Computed values

crystal  symmetry  functional  result
tetragonal Au1 Cu1 In2 Te4  I-4, tetragonal  r2SCAN+rVV10  square root of the c-axis mean-square displacement (MSD) of Te at 298 K 0.125 angstrom; root-mean-square displacement of tellurium perpendicular to the c axis at 298 K 0.121 angstrom
tetragonal AgAlSe2 (silver aluminum diselenide)  P4_2/m, tetragonal  r2SCAN+rVV10  square root of the c-axis mean-square displacement (MSD) of Ag at 298 K 0.294 angstrom; root-mean-square displacement of silver perpendicular to the c axis at 298 K 0.198 angstrom; square root of the c-axis mean-square displacement (MSD) of Al at 298 K 0.133 angstrom; root-mean-square displacement of aluminum perpendicular to the c axis at 298 K 0.163 angstrom; square root of the c-axis mean-square displacement (MSD) of Se at 298 K 0.155 angstrom; root-mean-square displacement of selenium perpendicular to the c axis at 298 K 0.157 angstrom
orthorhombic Fe1 S1 Te1  Pmn2_1, orthorhombic  r2SCAN  rms displacement of Fe along the a axis at 298 K 0.062 angstrom; rms vibrational amplitude of Fe in the b direction at 298 K 0.056 angstrom; square root of the c-axis mean-square displacement (MSD) of Fe at 298 K 0.058 angstrom; rms displacement of Te along the a axis at 298 K 0.060 angstrom; rms vibrational amplitude of Te in the b direction at 298 K 0.058 angstrom; square root of the c-axis mean-square displacement (MSD) of Te at 298 K 0.058 angstrom
orthorhombic RhO(OH) (rhodium oxyhydroxide)  Pmn2_1, orthorhombic  r2SCAN  rms displacement of Rh along the a axis at 298 K 0.048 angstrom; rms vibrational amplitude of Rh in the b direction at 298 K 0.049 angstrom; square root of the c-axis mean-square displacement (MSD) of Rh at 298 K 0.050 angstrom; rms displacement of O along the a axis at 298 K 0.063 angstrom; rms vibrational amplitude of O in the b direction at 298 K 0.063 angstrom; square root of the c-axis mean-square displacement (MSD) of O at 298 K 0.063 angstrom
monoclinic Ba2 Bi1 O6 Sr1  P2_1/c, monoclinic  r2SCAN  rms displacement of Ba along the a axis at 298 K 0.105 angstrom; rms vibrational amplitude of Ba in the b direction at 298 K 0.106 angstrom; square root of the c-axis mean-square displacement (MSD) of Ba at 298 K 0.104 angstrom; rms displacement of Sr along the a axis at 298 K 0.086 angstrom; rms vibrational amplitude of Sr in the b direction at 298 K 0.084 angstrom; square root of the c-axis mean-square displacement (MSD) of Sr at 298 K 0.087 angstrom
monoclinic B3 Cs1 O9 Zn4  P2/c, monoclinic  r2SCAN  rms displacement of B along the a axis at 298 K 0.098 angstrom; rms vibrational amplitude of B in the b direction at 298 K 0.085 angstrom; square root of the c-axis mean-square displacement (MSD) of B at 298 K 0.093 angstrom; rms displacement of O along the a axis at 298 K 0.125 angstrom; rms vibrational amplitude of O in the b direction at 298 K 0.100 angstrom; square root of the c-axis mean-square displacement (MSD) of O at 298 K 0.113 angstrom
orthorhombic C2 Ga1 Zr4  Cmcm, orthorhombic  r2SCAN  rms displacement of Zr along the a axis at 298 K 0.059 angstrom; rms vibrational amplitude of Zr in the b direction at 298 K 0.060 angstrom; square root of the c-axis mean-square displacement (MSD) of Zr at 298 K 0.060 angstrom; rms displacement of Ga along the a axis at 298 K 0.072 angstrom; rms vibrational amplitude of Ga in the b direction at 298 K 0.071 angstrom; square root of the c-axis mean-square displacement (MSD) of Ga at 298 K 0.077 angstrom
trigonal Ca1 Se3 Sr2  P-3m1, trigonal  r2SCAN+rVV10  square root of the c-axis mean-square displacement (MSD) of Sr at 298 K 0.096 angstrom; root-mean-square displacement of strontium perpendicular to the c axis at 298 K 0.095 angstrom; square root of the c-axis mean-square displacement (MSD) of Ca at 298 K 0.098 angstrom; root-mean-square displacement of calcium perpendicular to the c axis at 298 K 0.101 angstrom; square root of the c-axis mean-square displacement (MSD) of Se at 298 K 0.094 angstrom; root-mean-square displacement of selenium perpendicular to the c axis at 298 K 0.094 angstrom
monoclinic As1 Fe1 P1  P2_1/c, monoclinic  r2SCAN  rms displacement of Fe along the a axis at 298 K 0.050 angstrom; rms vibrational amplitude of Fe in the b direction at 298 K 0.051 angstrom; square root of the c-axis mean-square displacement (MSD) of Fe at 298 K 0.051 angstrom; rms displacement of As along the a axis at 298 K 0.061 angstrom; rms vibrational amplitude of As in the b direction at 298 K 0.055 angstrom; square root of the c-axis mean-square displacement (MSD) of As at 298 K 0.054 angstrom
tetragonal Ag1 Ti2  I4/mmm, tetragonal  r2SCAN  square root of the c-axis mean-square displacement (MSD) of Ti at 298 K 0.077 angstrom; root-mean-square displacement of titanium perpendicular to the c axis at 298 K 0.072 angstrom; square root of the c-axis mean-square displacement (MSD) of Ag at 298 K 0.099 angstrom; root-mean-square displacement of silver perpendicular to the c axis at 298 K 0.084 angstrom
NbMnSi  P-62m  r2SCAN  square root of the c-axis mean-square displacement (MSD) of Nb at 298 K 0.056 angstrom; root-mean-square displacement of niobium perpendicular to the c axis at 298 K 0.057 angstrom; square root of the c-axis mean-square displacement (MSD) of Mn at 298 K 0.069 angstrom; root-mean-square displacement of manganese perpendicular to the c axis at 298 K 0.060 angstrom; square root of the c-axis mean-square displacement (MSD) of Si at 298 K 0.061 angstrom; root-mean-square displacement of silicon perpendicular to the c axis at 298 K 0.064 angstrom
C8H10CoN4O6S2  P-1  r2SCAN+rVV10  rms displacement of H along the a axis at 298 K 0.178 angstrom; rms vibrational amplitude of H in the b direction at 298 K 0.175 angstrom; square root of the c-axis mean-square displacement (MSD) of H at 298 K 0.145 angstrom; rms displacement of S along the a axis at 298 K 0.125 angstrom; rms vibrational amplitude of S in the b direction at 298 K 0.137 angstrom; square root of the c-axis mean-square displacement (MSD) of S at 298 K 0.094 angstrom